DFT results

wurtzite AlN [P63mc], Hf on Al's site next to interstitial N, charge 0, Cs symmetry
functional: HSE06 at r2SCAN's lattice
bond length r(N–N) in the defect center: 1.472 Å